AlFeLi2O4 (space group I-42m) / r2SCAN meta-GGA / net magnetization: 0.00 μB/atom
SnCo4MnZr2 (space group R-3m) / r2SCAN meta-GGA / net magnetization: 0.88 μB/atom
MnRh2Zn (space group Fm-3m) / r2SCAN meta-GGA / net magnetization: 0.00 μB/atom
ZnCrSbTe (space group P63mc) / r2SCAN meta-GGA (remark: the magnetic order is undecided) / net magnetization: 0.76 μB/atom